Crystal & Symmetry & Case & Theory & Remark & Result & experiment \\
\hline
Bi2Te3 & R-3m & sheet, 3 layers & PBE+D3(BJ) & - & ionization energy 4.89 eV & Bi2Te3 (R-3m): ionisation energy = 5.3 eV (photoemission threshold) \\
HfZrO4 & P21 & (100) surface, 10.1 Å film & GGA-PBEsol & - & ionization energy 7.29 eV & - \\
ordered RuGe0.5Si0.5 & Pmn2_1, No. 31 & (1 0 0) face, 8.9 Å thin film & GGA-PBE & doubtful: it includes the strain energy of another functional's geometry & surface energy per unit area 1.84 J/m2 & - \\
Hf4ZrSe10 & C2/m & sheet, 1 layer & r2SCAN+D3(BJ) & - & average nearest-neighbour interatomic distance 2.667 Å; vertical height h between the lowest and highest atoms 3.119 Å; a-axis lattice constant 6.511 Å; cell parameter along the b axis 18.80 Å & - \\
SnSiGe2 & P3m1 & (11-20) surface, 8.2 Å film, hydrogen-capped & GGA-PBEsol & - & ionization energy 4.68 eV & - \\
ZnCdSn2O6 & R3, No. 146 & - & GGA-PBE & doubtful: it includes the strain energy of another functional's geometry & ΔEf -1.34 eV/atom & - \\
CrGe2S3 & Immm, No. 71 & - & PET-OMat-S (machine-learned potential) & - & ΔEf -0.25 eV/atom & - \\
Hf4CN3 & I4/mmm, No. 139 & neutral C self-interstitial, 32-atom cell, chemical potentials of the pure elements & PET-OMat-S (machine-learned potential) & - & formation enthalpy 4.45 eV & - \\
TiMo2SiC4 & P3m1, No. 156 & neutral C vacancy defect (site 6 of 8), 48-atom cell, chemical potentials of the pure elements & DFT-LDA & doubtful: it includes the strain energy of another functional's geometry & formation enthalpy 0.70 eV & - \\
ordered GaTe0.5Se0.5 & R3m, No. 160 & free-standing 2D crystal, 1L & r2SCAN+D3(BJ) & doubtful & E_vac − E_CBM 4.02 eV & - \\
rutile CrO2 & P4_2/mnm, No. 136 & - & GGA-PBEsol & - & a-axis lattice constant 4.394 Å; length of lattice vector c 2.890 Å; theoretical density 4.998 g/cm3; average nearest-neighbour interatomic distance 1.884 Å; smallest interatomic separation 1.884 Å & a = 4.42 Å (rutile), density = 4.83 g/cm³ (rutile) \\
MgHfN2 & I-42d, No. 122 & (1 1 0) face, 8.6 Å thin film & r²SCAN & - & E_vac − E_CBM 2.43 eV & - \\
TaSn3Se8 & C2/m, No. 12 & free-standing 2D crystal, 2-layer slab & r2SCAN+rVV10 & - & computed electronic band gap 0.00 eV & - \\
PbSnO2 & - & free-standing 2D crystal & GGA-PBE & - & a-axis lattice constant 5.533 Å; cell parameter along the b axis 5.552 Å; average nearest-neighbour interatomic distance 2.260 Å; vertical height h between the lowest and highest atoms 2.531 Å; average nearest-neighbor distance around O (CN = 4) 2.294 Å & - \\
HfSn3O8 & P2/m & - & MS2 & - & computed widest band gap in the vicinity of the Fermi level 1.722 eV; computed E_LUMO − E_HOMO 1.722 eV & - \\
ordered InP0.5Sb0.5 & R3m, No. 160 & (11-20) face, 4.4 Å thin film & GGA-PBE & - & E_vac − E_CBM 3.38 eV & - \\